The band of the C-H stretch of CH3 bonded to C (one mode per cell) at the reacting site before the step O-H* + O-Hf(NEtMe)3* → (O)2Hf(NEtMe)2* + HNEtMe (earlier: Hf(NEtMe)4 binds at O-H and loses NEtMe as HNEtMe) on amorphous SiO$_{2}$ with 4.1 OH/nm² (cell area 1.5 nm²) was studied in PBEsol (remark: one small patch, and a learned potential made the glass), where its average bond length for the stretching mode equals 1.104 angstrom.